Simulation summary

formula, space group, system, method, remark, result
PbB2ZrS3O3, P1, -, PBE0-1/3, -, volume 17.6 Å³/atom
KNaLi₂Se₂ (potassium sodium lithium selenide), P4mm, -, TASK, -, median energy of the optical transitions 8.342 eV
Cu₂HfSe₃ (copper hafnium selenide), P2₁/m, -, r²SCAN, -, formation energy -0.83 eV/atom
Ba₂STe, R3̄m, -, HSE, -, lattice constant a 4.735 Å; lattice constant c 23.42 Å; density 4.758 g/cm³; mean distance to the nearest neighbour 3.311 Å; shortest distance from Ba to another atom 3.260 Å
BaNi₂Si (barium nickel silicide), Pmmn, -, SevenNet-l3i5 (machine-learned potential), -, volume 20.1 Å³/atom
Cd4SSe3, Pmmm, on the lattice of Sn4SSe3, HSE, doubtful, calculated band gap 0.40 eV
BaCu₃O₄ (barium copper oxide), Cmmm, +3% axial strain in the [001] direction, CHGNet 0.3.0 (machine-learned potential), -, lowest optical phonon at the zone centre (negative if imaginary) 29.85 cm⁻¹
SrSn₂Br₅Cl, Cm, -, PET-OMAD-S (machine-learned potential), -, shear modulus (Hill average) 7.07 GPa; Young's modulus (Hill average) 18.69 GPa; Poisson's ratio (Hill average) 0.322; longitudinal speed of sound in a polycrystal 2.496 km/s; transverse speed of sound in a polycrystal 1.279 km/s; elastic Debye temperature 133.7 K